DFT results

a near-interface Si-O bond (regular, non-defective) in SiO2 on polar-face 4H-SiC, structural model 3 (0.2 Å into the amorphous SiO2 from interface 1, the Si face, (0001), of 4H-SiC against SiO2, total charge 0, reaction: Si-O + H2O → Si-OH + H-O) was studied in HISS (remark: one path at one site in one model; an end point may not be fully relaxed; not checked against measurements), where its ΔE = E_final − E_initial equals -0.23 eV.